the reaction MoH2Cp2* → MoH2(cyclo[CCHCHCHCH])(Cp)* + H* on Mo(321) precovered with 10.8 H per nm², 1.67 nm² cell; harmonic transition-state theory on rev-vdW-DF2 (remark: this method missed its lab check on clean surfaces' barriers; may be too fast, as any rise to the separated fragments isn't counted); base-10 logarithm of the reaction probability per incident gas molecule at 300 °C, if not blocked by the layer 0.0
decomposition of CH3OH* to CH2OH* + H* over Ru(10-15) in the presence of coadsorbed cyclopentadienyl (Cp) at 1.8 nm⁻², supercell area of 1.69 nm²; harmonic transition-state theory on rev-vdW-DF2 (remark: this method missed its lab check on clean surfaces' barriers; the barrier may be too high, as the path starts above the reactants' lowest state; any barrier to entering the layer is left out); base-10 logarithm of the reaction probability per incident gas molecule at 300 °C, if not blocked by the layer -2.2
HCOOH(ads) → HCO(ads) + OH(ads) on EtCp-precovered Rh(111) (1.9 (EtCp) per nm²), supercell area of 1.57 nm²; harmonic transition-state theory on RPBE//rev-vdW-DF2 (remark: any barrier to entering the layer is left out); base-10 logarithm of the reaction probability per incident gas molecule at 300 °C, if not blocked by the layer -9.3
the reaction O2* → 2 O* on Ir(111) precovered with 1.9 (Cp) per nm², 1.61 nm² cell; harmonic transition-state theory on RPBE//rev-vdW-DF2 (remark: the layer has a lower arrangement that the search missed; any barrier to entering the layer is left out); base-10 logarithm of the reaction probability per incident gas molecule at 300 °C, if not blocked by the layer 0.0